[r²SCAN with HSE06 band edges] double perovskite Ba2MgWO6 [No. 225], niobium substituting for tungsten (remark: further charges may be stable): PL band width W(300 K) for electron capture by the 0 state = 0.60 eV
[r²SCAN with HSE06 band edges] monoclinic double perovskite Sr2CaMoO6, lanthanum substituting for strontium (remark: further charges may be stable; Its formation energy is below zero at every Fermi level, so either the crystal takes up this defect in bulk, or a competing phase that would limit it isn't listed): photoluminescence linewidth at room temperature for recombination of a valence-band hole with the defect in charge state 0 = 0.63 eV
[r²SCAN with HSE06 band edges] DyMoO4Cl [C2/m], Mn on Mo's site (remark: further charges may be stable): PL band width W(300 K) for electron capture by the 0 state = 0.65 eV
[HSE06] 2H-MoSe2 [P63/mmc], F on Se's site: PL band width W(300 K) for electron capture by the +1 state = 0.32 eV